Calculated properties

| crystal | symmetry | theory | result |
|---|---|---|---|
| VGeSi | #153 | r2SCAN | resistivity–mean free path product along the worst axis 25.7 ×10⁻¹⁶ Ω m²; spin polarization of the current -34 % |
| Ti₄AlN₂S | #187 | r2SCAN | resistivity–mean free path product along the worst axis 28.3 ×10⁻¹⁶ Ω m² |
| PdMgSr₄ | #15 | r2SCAN | resistivity–mean free path product along the worst axis 32.2 ×10⁻¹⁶ Ω m² |
| ZnAg₂Zr | #99 | r2SCAN | resistivity–mean free path product along the worst axis 18.2 ×10⁻¹⁶ Ω m² |
| La3Ni2Au4 | C2/m | r2SCAN | resistivity–mean free path product along the worst axis 19.2 ×10⁻¹⁶ Ω m² |
| Pt₂Pd₂NiTi | #26 | r2SCAN | resistivity–mean free path product along the worst axis 30.4 ×10⁻¹⁶ Ω m²; spin polarization of the current 20 % |
| Ti5NiIr4 | P4/mmm | r2SCAN | resistivity–mean free path product along the worst axis 9.76 ×10⁻¹⁶ Ω m² |
| Rh₆RuMg | #123 | r2SCAN | resistivity–mean free path product along the worst axis 12.5 ×10⁻¹⁶ Ω m² |